DFT results

HSE06 predicts that a neutral O interstitial in C₂SiZr₃ in #194 (simulation box of 36 atoms) has a density of states within about 0.4 eV of the Fermi energy of 0.245 states/eV per atom.